{"formula": "amorphous SiO2 with a surface fluorine density of 4.1 nm⁻²", "case": "Al atom (bonded to 2 C and Cl, and to F of the surface) of intact adsorbed AlMe2Cl, at a coverage of 0.69/nm²", "xc": "r²SCAN+rVV10", "remark": "one small patch, and a learned potential made the glass; the surface is metastable, as it has a lower form; at best metastable, as a reacted form is lower", "minimum Al–C bond length [Å]": 1.94, "longest Al–C bond length [Å]": 1.95, "Al-Cl bond distance [Å]": 2.15, "r(Al_ads–F_surf) [Å]": 2.13, "vertical position with respect to the top non-H surface atom prior to adsorption [Å]": 0.0}
{"formula": "Sn interstitial in a-Ta39Al14N47", "case": "initial guess: largest voids, structure relaxed, mean across sites", "xc": "DFT-r2SCAN", "remark": "a learned potential made the glass", "Bader effective charge of Sn at its stable site, positive for electron loss [e]": -0.44, "Bader atomic volume of Sn in the relaxed resting position [Å^3]": 24.3, "on-site magnetic moment of tin in its relaxed configuration [μB]": 0, "relaxed NN distance around Sn [Å]": 2.44}
{"formula": "reaction Rh(Me-amd)(CO)2* → Rh(CO)2* + Me-amd* on Rh(111) precovered with 7.6 CO per nm²", "case": "1.57 nm² cell, Me-amd: N,N'-dimethylacetamidinate", "xc": "optB88-vdW//rev-vdW-DF2", "remark": "the same calculation in rev-vdW-DF2 missed its lab check on clean surfaces' barriers; it binds differently on the clean surface", "transition-state destabilization relative to the clean surface, both energies referenced to the gas (positive = less stable) [eV]": 0.97}
{"formula": "the reaction Co(Me-amd)2* → Co(CH3NC(CH2)NCH3)(Me-amd)* + H* on Si-terminated CoSi2(111) precovered with 6.1 Co per nm²", "case": "1.49 nm² cell, Me-amd: N,N'-dimethylacetamidinate", "xc": "rev-vdW-DF2", "remark": "the program warned about an electronic state", "C–H distance in the transition state, breaking bond [Å]": 1.73, "ν‡ (magnitude of the imaginary frequency, fixed slab) [cm^-1]": 268, "Bader charge on the adsorbate in the transition state (net) [e]": -0.75, "E_ZPE(TS) − E_ZPE(IS) [eV]": -0.13}
{"formula": "IrSi", "sg": "Pnma", "case": "In on Si's site", "xc": "RPBE on r²SCAN geometries", "remark": "not checked against measurements", "In impurity formation energy, referenced to bulk In and bulk Si [eV]": 2.03}
{"formula": "wurtzite GaN", "sg": "P6_3mc", "case": "Be in an interstitial position paired with a Mn-on-Ga substitution, charge +2, spin 2, about Cs symmetry, nucleus: Mn with 4 N at 1.93 to 2.21 Å, part of the defect and with the most spin", "xc": "DFT-HSE06", "remark": "transition-metal guests' couplings missed their lab check; the orbital term is left out, and may be large", "principal value of A(⁵⁵Mn) with the smallest absolute value [MHz]": -39.5, "⁵⁵Mn principal hyperfine coupling constant of intermediate magnitude [MHz]": -79.0, "largest-magnitude principal value of the ⁵⁵Mn hyperfine tensor [MHz]": -125, "core-polarization contribution to the ⁵⁵Mn isotropic hyperfine constant [MHz]": -241}
{"formula": "O interstitial near the amorphous Al2O3/amorphous In3GaZn2O8 interface", "case": "2.5 Å into the amorphous In3GaZn2O8 from interface 2, bonded to 1 Ga + 2 In + 1 Zn at charge +1, bonded to 3 In + 1 Zn at charge -2", "xc": "DFT-HSE06", "remark": "one site in one model", "total spin magnetic moment (q = -2) [μB]": 0.00, "nearest-neighbor distance of the O atom, to In, charge state -2 [Å]": 2.059, "IAO charge on the oxygen atom (q = -2) [e]": -0.94}
{"formula": "MgSiO3 glass", "case": "one N2 molecule, bottleneck of one cell, d(center–nearest atom) = 1.22 Å in the unperturbed host, guest–host d_min = 2.15 Å for N···Mg", "xc": "transition-state theory on r²SCAN+rVV10", "remark": "not checked against measurements; a learned potential made the glass; bonds of the glass change; counted from a lower form of the glass; uncertain by an order of magnitude or more; a real film may be far more permeable", "log10 of that cell's dilute-gas permeability in mol/(m s Pa) at 25 °C": -66.0, "log10 of that cell's dilute-gas permeability in mol/(m s Pa) at 200 °C": -47.5, "log10 of that cell's dilute-gas permeability in mol/(m s Pa) at 400 °C": -38.0, "log10 of that cell's dilute-gas permeability in mol/(m s Pa) at 900 °C": -28.4}
{"formula": "monoclinic HfO2", "sg": "P2_1/c", "case": "Nb-on-Hf substitution paired with a La-on-Hf substitution, charge -1, spin 1/2, about C1 symmetry, nucleus: Nb with 7 O at 1.97 to 2.27 Å, part of the defect and with the most spin", "xc": "DFT-HSE06", "remark": "not checked against measurements", "C_Q(⁹³Nb) [MHz]": -115, "η": 0.70}
{"formula": "amorphous In-Ga-Zn-O (In:Ga:Zn = 5:1:6)", "case": "12 O atoms (those within 4 Å of the defect) at interstitial H (charge -1; as H on metal; nearest metals Zn at 1.7 Å, In at 1.9 Å, Zn at 2.2 Å, Zn at 3.3 Å and In at 3.5 Å)", "xc": "DFT-r2SCAN", "remark": "not checked against measurements; a learned potential made the glass; usually not the lowest form at this charge; without the cell's charged background, about 0.2 eV higher per unit of positive charge", "site-averaged initial-state O 1s CLBE shift relative to the same sites without the defect [eV]": -0.18}
{"formula": "amorphous Ga-Zn oxide (Ga:Zn = 1:5)", "case": "O atom (bonded to 4 Zn; 2.90 Å from the defect) at an O vacancy holding one H (charge +1; as H on metal; the missing O was bonded to 4 Zn; nearest metals Zn at 1.6 Å, Zn at 2.0 Å, Zn at 2.1 Å, Zn at 2.9 Å and Zn at 3.5 Å)", "xc": "HSE06 on r²SCAN geometries", "remark": "such values missed their lab check; a learned potential made the glass", "nuclear quadrupole coupling constant C_Q of ¹⁷O [MHz]": 2.47}
{"formula": "SiO2/4H-SiC structure with polar interfaces", "case": "C atom (bonded to 3 Si at 1.77 to 1.78 Å; 2.1 Å from the defect's centre; 5.9 Å into the 4H-SiC from the interface at the C face (000-1) of 4H-SiC) at a Si vacancy (charge -3; spin moment 1 μB; 3.8 Å into the 4H-SiC from the interface at the C face (000-1) of 4H-SiC) in a stack", "xc": "PBEsol ΔSCF on HSE06 geometries", "remark": "atoms' shifts narrowly missed their lab check; one small model of the interface", "initial-state (IS) core-level shift ΔE_IS of C 1s, with the mean binding energy inside defect-free 4H-SiC taken as zero [eV]": -2.63, "core-hole relaxation contribution to the C 1s chemical shift vs. the defect-free 4H-SiC interior average [eV]": -0.25}
{"formula": "Si2N2O", "sg": "Cmc21", "case": "Mn on Si's site, net spin 3 μB at charge 0 and 4 μB at charge -1", "xc": "DD-r²SCAN", "remark": "such values missed their lab check", "emission FWHM at 0 K for electron capture in charge state 0 [eV]": 0.67, "FWHM at 0 K of the luminescence from hole capture by a centre of charge -1 [eV]": 0.58}
{"formula": "HfF4(100)", "case": "reaction Hf* + 4 F* + 4 CF3COOH(g) → Hf vacancy + Hf(CF3COO)4(g) + 4 HF(g) at a top Hf atom (originally bonded to 6 F), 1.52 nm² cell", "xc": "HSE06-D3(BJ)//r²SCAN+rVV10", "remark": "r2SCAN+rVV10 missed its lab check on which materials etch", "overall reaction energy, normalized per atom removed [eV]": 3.98}
{"formula": "gaseous Ti(SiClF2)(CH3)Cl2", "xc": "ωB97X-D3(BJ)", "dipole moment [D]": 3.49}
{"formula": "Ga2O3 in the amorphous phase", "case": "H atom (neighbours Ga at 1.64 Å (which has 5 O), Ga at 2.02 Å (5 O); nearest O at 2.30 and 2.35 Å) at interstitial H (charge -1; as H on metal; nearest metals Ga at 1.6 Å, Ga at 2.0 Å, Ga at 2.7 Å, Ga at 2.9 Å and Ga at 2.9 Å)", "xc": "HSE06 on r²SCAN geometries", "remark": "such values missed their lab check, which had only other elements; a learned potential made the glass; usually not the lowest form at this charge", "²H quadrupolar coupling constant (C_Q) [MHz]": 0.050, "quadrupole asymmetry parameter η": 0.39}